First-principles data

MnFe6Al5 intermetallic [Cmmm, #65], -1% isotropic strain within the (001) plane; DFT-PBEsol; a-axis lattice constant: 3.960 Å; b: 11.88 Å; unit-cell edge length c: 5.707 Å; crystal density: 6.496 g/cm3; mean nearest-neighbour distance: 2.420 Å; min. Mn–1NN distance: 2.412 Å
KRuS3 (potassium ruthenium sulfide) [R-3m, #166]; MACE-MPA-0 (machine-learned potential); min. optical phonon freq. at Γ (imag. as negative): -79.19 1/cm
Zn3SeTe2 [C222, #21], -1.5% isotropic strain within the (001) plane; DFT-r2SCAN; reciprocal of the direction-averaged inverse hole effective mass: 0.317 m0; E_strain: 3.511 meV atom⁻¹; mean biaxial stress (tension positive): -1.556 GPa
cubic perovskite BaNbO3 [Pm-3m], +2% biaxial strain in the (110) plane, other dimensions held; DFT-r2SCAN; density of states within about 0.2 eV of the Fermi energy: 0.269 states/eV per atom; E_strain: 13.11 meV atom⁻¹; mean biaxial stress (tension positive): 7.719 GPa
Ag2Zn2AlGaS6 [P1, #1]; DFT-HSE06; volume: 21.1 Å³ per atom
MnCr2SnSe6 (manganese chromium tin selenide) [R3, #146]; DFT-r2SCAN; magnetic moment per atom: 1.10 μB/atom
SrPt3B [P4mm], on the lattice of CaPt3B; DFT-PBEsol; elastic modulus C33: 281.8 GPa; elastic modulus C44: 39.29 GPa; Hill-averaged Poisson ratio: 0.375; longitudinal wave velocity of the polycrystalline aggregate: 4.390 km/s; transverse sound velocity vt of the polycrystalline aggregate: 1.964 km/s; θD from elastic constants: 265.1 K
Ir5GaAl4 [P4/mmm]; DFT-HSE06; volume: 13.4 Å³ per atom
TiCo3B2 (titanium cobalt boride) [P6/mmm, #191]; RPA@PBEsol (remark: doubtful: it includes the strain energy of another functional's geometry); heat of formation: -0.36 eV atom⁻¹
WFe6Ir intermetallic [P4/mmm, #123]; PBEsol+DMFT; calculated bandgap energy: 0.00 eV
rock-salt GeSe [Fm-3m]; r2SCAN+rVV10; heat of formation: -0.17 eV atom⁻¹; vs experiment: GeSe (Pnma): formation enthalpy = -50.3 kJ/mol (298.15 K)
LaMgBi2 intermetallic [I4/mmm, #139]; DFT-r2SCAN; heat of formation: -0.73 eV atom⁻¹
Mn2GeI6 [P-31m, #162]; SOGGA11-X; highest spin magnetic moment among all atomic sites: 4.565 Bohr magnetons
Sn3Se5Te [Cm, #8]; rev-vdW-DF2; volume: 26.4 Å³ per atom
SmS2 (samarium sulfide) [P4/nmm, #129]; HSE06+D3(BJ) (remark: doubtful: differences from other cells or methods may come from unequal k-meshes, smearings or other settings); near-EF spin polarization: 78.20 %
Al6N2P3As [P3m1, #156], at p = 2 GPa; DFT-r2SCAN; volume: 16.9 Å³ per atom
Ta2FeIr3 intermetallic [Cmmm, #65]; DFT-PBEsol; volume: 14.4 Å³ per atom
CdHg2ZnTe4 [R3m]; MACE-MPA-0 (machine-learned potential) (remark: without LO-TO splitting); maximum zone-center phonon frequency (no LO-TO splitting): 162 1/cm
BaCdO2 (barium cadmium oxide) [P4/mmm, #123]; MACE-MPA-0 (machine-learned potential); elastic modulus C44: 36.47 GPa; Hill-averaged Poisson ratio: 0.302; longitudinal wave velocity of the polycrystalline aggregate: 4.340 km/s; transverse sound velocity vt of the polycrystalline aggregate: 2.310 km/s; θD from elastic constants: 293.2 K
TiCuNi3Al intermetallic [Amm2, #38]; EAM (force field) (remark: doubtful: it relaxed to a cell whose proportions differ from the given one's by over 8%); min. optical phonon freq. at Γ (imag. as negative): -32.25 1/cm
Cd4MgHgBe2Te8 [Imm2, #44]; DFT-HSE06; average electron effective mass: 0.13 m0
PtBiS [P213]; BEEF-vdW; min. optical phonon freq. at Γ (imag. as negative): 52.56 1/cm
Ni8Al [I4/mmm], on the lattice of Cr8Al; PBEsol+DMFT; largest long-lived d-shell local moment in the paramagnetic state: 0.390 Bohr magnetons; maximum equal-time d-shell moment: 1.046 Bohr magnetons; mass enhancement m*/m: 2.361
Hf3MoN3 [R3m]; v2-sregTM; density of states within about 0.2 eV of the Fermi energy: 0.702 states/eV per atom